Computed values

CsAuS3 [C2/c]; DFT-HSE06 (remark: without LO-TO splitting); highest Γ-point phonon frequency: 471 cm⁻¹
LaAuAl [C2/m]; DFT-r2SCAN; mass density: 7.917 g/cm^3; mean nearest-neighbor separation: 2.753 Å; cell length a: 10.77 Å; b-axis lattice constant: 4.630 Å; length of lattice vector c: 6.178 Å; β (conventional cell): 98.94 deg
TaVGe2Si2 [C2/m]; DFT-r2SCAN; average nearest-neighbor distance at the 10-coordinate V site: 2.666 Å
InGeGaTe3 [I4mm]; DFT (LDA); ΔHf: -0.17 eV per atom
MgZrZnSn [Pmmm]; DFT-r2SCAN; V/N: 19.6 Å³ per atom
HfPdGe2 [P4/mmm]; DFT-r2SCAN; ab-plane ρ × λ: 11.27 10⁻¹⁶ Ω m²; ρ0 × λ (∥ c): 6.926 10⁻¹⁶ Ω m²
TaNbWSi6 [Fmm2]; WC; density of states within about 0.2 eV of the Fermi energy: 0.264 states/eV per atom
InGa5Se5S [Cm], at 1 GPa; HSE06+D3(BJ); calculated minimum direct band gap: 1.764 eV
ordered PbHg2Se1.5S1.5 [P1]; DFT-PBEsol (remark: doubtful: it relaxed to a cell whose proportions differ from the given one's by over 8%); softest optical mode frequency at q = 0 (negative if unstable): 16.68 cm⁻¹
MgNiO2 [I4_1/amd]; MACE-MPA-0 (machine-learned potential) (remark: not the ground state; without LO-TO splitting); highest Γ-point phonon frequency: 420 cm⁻¹
CaScCu2Pb2 [P-3m1], +1% biaxial strain in the (0001) plane; DFT-PBEsol; density of states within about 0.2 eV of the Fermi energy: 0.477 states/eV per atom; mean biaxial stress (tension positive): 1.138 GPa
Mg2Ag3Sn [C2/m]; DFT-PBEsol; V/N: 18.6 Å³ per atom